First-principles data

- L11 NiCu: DFT-r2SCAN energy of formation 0.04 eV/atom
- dibismuth tetroxide (C2/c, No. 15): DFT-HSE06 energy of formation -0.90 eV/atom
- Mg3Se2S (Cc, No. 9): DFT-HSE06 static permittivity 6.6
- La3ZnO (Imma, No. 74): phonons alone in r²SCAN, at 300 K mean free path of electrons at 300 K 2.6 nm, phonon-limited resistivity at 300 K 96.77 μΩ cm
- Si3C (P-4m2): DFT-r2SCAN density 2.72 g/cm³, energy above competing phases 412 meV/atom, states at Fermi level 0.07 per eV per atom
- SrZnO2 (Pnma): r²SCAN+rVV10 net moment 0.00 μB/atom
- Sr3Se2S (Cc), (010) surface: r²SCAN+rVV10 surface energy 0.55 J/m2
- Bi4O4Se3 (Amm2, No. 38): r²SCAN+rVV10 density 8.78 g/cm³, energy above competing phases 55 meV/atom, cohesive energy 3.66 eV/atom
- ZnGa4As4S (R3m, No. 160): r²SCAN+rVV10 density 5.11 g/cm³, energy above competing phases 24 meV/atom, cohesive energy 3.44 eV/atom
- calcium-ferrite-type CaGa2O4 (Pnma, No. 62): derived from HSE06, and from the Bethe-Salpeter equation (on r²SCAN's bands, from G0W0's gap), with any spin-orbit correction photon energy of the first bright exciton, with its try's spin-orbit shift 5.65 eV
- monoclinic aluminum orthoniobate: r²SCANh energy of formation -3.11 eV/atom
- 2H-carborundum: DFT-HSE06 theoretical least direct gap 5.05 eV; vs measured: SiC (3C, F-43m): smallest direct gap 5.8 eV (X5v-X1c critical point transition, assigned with band calculation, reflectivity)
- Al5As3Se3 (Cm, No. 8): DFT-HSE06 net moment 0.00 μB/atom
- Ca3IrO6 (R-3, No. 148): r²SCAN with the gap of HSE06, with independent particles film's extinction coefficient k at 193 nm 0.08, film's refractive index n at 193 nm 2.13
- CsAgTe3 (C2/c, No. 15): strained cells' levels (r²SCAN, without spin-orbit coupling) electrons' deformation potential 1.3 eV
- InGaN2 (P3m1): DFT-r2SCAN lattice thermal conductivity in its best direction at 300 K by the Boltzmann equation in r2SCAN 82.96 W/(m K)